Computed values

At the PET-OMat-S (machine-learned potential) level, Co2CrTe4 (#12) shows a Hill shear modulus of 41.46 GPa, an E_VRH of 97.60 GPa, a Poisson's ratio (Voigt–Reuss–Hill average) of 0.177, a longitudinal wave speed c_L in a polycrystal of 3.722 km/s, an aggregate shear-wave velocity V_S of 2.332 km/s and a Θ_D (elastic) of 276.4 K. At the PET-MAD-S 1.6 (machine-learned potential) level, AgIn3Sb2Te2 (P-4m2) shows a Hill shear modulus of 14.79 GPa, an E_VRH of 39.74 GPa, a C11 of 69.54 GPa, a C12 of 22.43 GPa, a C13 of 35.86 GPa and a C33 of 53.40 GPa. At the PET-OMat-S (machine-learned potential) level, Al4CuCo2 (#139) shows a Hill shear modulus of 33.85 GPa, an E_VRH of 91.73 GPa, a C11 of 166.2 GPa, a C12 of 72.93 GPa, a C13 of 83.61 GPa and a C33 of 138.4 GPa. At the PET-OMat-S (machine-learned potential) level, Hf2FeKO6 (#38) (remark: not the ground state) shows a Hill shear modulus of 53.72 GPa, an E_VRH of 142.0 GPa, a Poisson's ratio (Voigt–Reuss–Hill average) of 0.322, a longitudinal wave speed c_L in a polycrystal of 5.617 km/s, an aggregate shear-wave velocity V_S of 2.878 km/s and a Θ_D (elastic) of 397.9 K. At the MACE-MPA-0 (machine-learned potential) level, Al4GaP5 (#119) shows a Hill shear modulus of 43.68 GPa, an E_VRH of 113.2 GPa, a C11 of 162.1 GPa, a C12 of 40.42 GPa, a C13 of 74.76 GPa and a C33 of 128.7 GPa. According to MACE-MPA-0 (machine-learned potential), CaLa2SiO6 (R-3) has a Hill shear modulus of 50.05 GPa, an E_VRH of 134.2 GPa, a C11 of 224.1 GPa, a C12 of 89.82 GPa, a C13 of 94.78 GPa and a C33 of 261.3 GPa. According to DFT (r2SCAN), TiGeO4 (#82) (with the lattice vectors of SiGeO4) has a Hill shear modulus of 7.04 GPa, an E_VRH of 19.33 GPa, a C11 of 42.27 GPa, a C12 of 8.05 GPa and a C13 of 24.57 GPa. At the DFT (PBEsol) level, Ca3N2 (#194) shows a Hill shear modulus of 31.28 GPa, an E_VRH of 81.94 GPa, a C11 of 115.2 GPa, a C12 of 71.86 GPa and a C13 of 43.16 GPa.